Calculated properties

compound & system & method & remark & mean ΔE_rxn from zero up to this coverage [eV] & average reaction energy from 3.0 per nm² to this coverage [eV] \\
\hline
β-Si₃N₄(10-10) with 4.5 NH₂ and 4.5 NH per nm², after replacing 4.5 NH₂ per nm² by Cl & reaction NH2(surface) + HCl(g) → Cl(surface) + NH3(g), 1.32 nm^2 surface supercell & rev-vdW-DF2//r²SCAN+rVV10 & not checked against measurements & -0.19 & -0.12 \\